At the r²SCAN on HSE06 geometries level, Cr on B's site in BN (F-43m) (charge 0, spin 3/2, about C2v symmetry, nucleus: B with 4 N at 1.53 to 1.58 Å, 2.66 Å from the atom with the most spin, mean of 4 alike) (remark: in a test radical the isotropic part was over 25% off the all-electron value) shows a ¹¹B Fermi contact term A_iso of 6.97 MHz and an A_dip(¹¹B) (A∥ = A_iso + 2A_dip) of 1.25 MHz.